DFT results

Compound  System  Theory  Remark  Log10 of the uptake rate on TiN(100) over that on Si3N4 (150 °C)  Log10 of the uptake rate on TiN(100) over that on Si3N4 (250 °C)  Log10 of the uptake rate on TiN(100) over that on Si3N4 (350 °C)
TiN(100) (bare) vs. a-Si3N4 (NH2: 4.3 nm⁻², NH: 4.3 nm⁻²)  initial uptake of tris(acetylacetonato)rhodium with no inhibitor, under 10 Pa of precursor  transition-state theory on rev-vdW-DF2//r2SCAN+rVV10 (no better than guessing on published processes)  this method missed its lab check on sticking probabilities; first steps on ideal surfaces, not a film's selectivity; one patch of a glass that a learned potential made; the slab has a lower form; this approach missed its lab check on selectivity; uptake on Si3N4 may be too low; uptake on TiN(100) may be too high  15.8  14.1  13.0